Computed values

Task: estimate the r2SCAN fit to orders, Monte Carlo result for CuFeO(AsO4) in C2/c (transition: Néel).
Answer: Néel temperature by the fit to orders 261 K

Task: estimate the r2SCAN fit to orders, Monte Carlo result for Fe2Se3 in R-3c (transition: Néel).
Answer: Néel temperature by the fit to orders 1059 K

Q: What does r2SCAN fit to orders, Monte Carlo give for NiAs-type MnSe in P63/mmc (transition: Néel)?
A: The Néel temperature by the fit to orders is 478 K.
In the lab, MnSe (Fm-3m) shows a Néel temperature of 160 K (lower of two listed transition temperatures).

Task: estimate the r2SCAN fit to orders, Monte Carlo result for monoclinic CrS (transition: Néel).
Answer: Néel temperature by the fit to orders 502 K
In experiments on CrS (C2/c), the Néel temperature is 460 K (monoclinic).

Q: What does r2SCAN+U fit to orders, Monte Carlo give for Mn4Al2B4O12Te in I-42m (transition: Néel)?
A: The Néel temperature by the fit to orders is 16 K.

Task: estimate the r2SCAN fit to orders, Monte Carlo result for tetragonal MnLi2F3 in P4/mmm (transition: Néel).
Answer: Néel temperature by the fit to orders 50 K

Task: estimate the r2SCAN+U fit to orders, Monte Carlo result for orthorhombic FeF4 in Fdd2 (transition: Néel).
Answer: Néel temperature by the fit to orders 23 K

Q: What does r2SCAN fit to orders, Monte Carlo give for rhombohedral OsCa3LiO6 in R-3c (transition: Néel)?
A: The Néel temperature by the fit to orders is 123 K.

Task: estimate the r2SCAN fit to orders, Monte Carlo result for monoclinic GaSc2Fe4MnY8O24 in Cc (transition: Néel).
Answer: Néel temperature by the fit to orders 357 K

Q: What does r2SCAN+U fit to orders, Monte Carlo give for LiCoO2 in Pna21?
A: The Néel temperature by the fit to orders is 325 K.

Task: estimate the r2SCAN+U fit to orders, Monte Carlo result for hexagonal NiO in P63/mmc (transition: Néel).
Answer: Néel temperature by the fit to orders 306 K
When NiO (Fm-3m) is measured, the Néel temperature is 525 K (approximate).